Computed values

crystal & space group & case & functional & result \\
\hline
rhombohedral Sn2Si7C & R3m & neutral Sn vacancy (next to 3 C and 1 Si), 40-atom cell, μi = μi(pure element) & MACE-MPA-0 (machine-learned potential) & defect formation energy 3.1 eV \\
cubic Pd2CuAs & Fm-3m & neutral antisite Cu on the As sublattice, 32-atom host supercell & HSE06 & density of states within about 0.4 eV of the Fermi level 0.319 states/eV per atom \\